Simulation summary

Compound; Space group; System; Method; Density of electronic states g(E) within roughly 0.4 eV on either side of the Fermi level [states/eV per atom]
CuPdBaSb2; P4/nmm; neutral copper on the antimony site (5-fold site), periodic cell with 30 atoms; DFT-LDA; 0.417
Sr2Zn3Ga4Ge; P-4m2; neutral Sr-on-Zn antisite (4-fold site), 30-atom cell; GGA-PBEsol; 0.312
Bi3In3Se8; R-3m; -; DFT-LDA; 0.232
L12 titanium trialuminide; -; -; N12-SX; 0.416
Sc4Ir7Ge6; Im-3m; Ag substituting for Ir (6-fold site), 14.3% Ag; LDA (VWN); 0.423
Sc3CAs; Cmcm; neutral native arsenic interstitial, periodic cell with 30 atoms; HSE; 0.454
Ni2LiP2; I4/mmm; -; HSE; 0.363
Ga3InZn4La2; P-4m2; -; GGA-PBEsol; 0.294
Ir2AuSi2; I4/mmm; Sb substituting for Si, 1 in 18; HSE; 0.150
Sn3InTi12; Pmmm; neutral titanium vacancy (site 3 of 5), periodic cell with 32 atoms; GGA-PBEsol; 1.462
Zn8AuMg3; Cm; neutral zinc on the magnesium site (next to 1 Au, 3 Mg and 12 Zn), periodic cell with 36 atoms; r2SCAN+SOC; 0.224
Zr2N; P-3m1; -; GGA-PBEsol; 0.802